Re3FePdNi3 (P4mm) / SevenNet-l3i5 (machine-learned potential) / elastic stiffness c44: 64.21 GPa / ν_VRH: 0.395 / longitudinal acoustic velocity (polycrystalline average): 5.192 km/s / isotropic aggregate V_S: 2.160 km/s / Debye temperature Θ_D from the average sound velocity: 307.8 K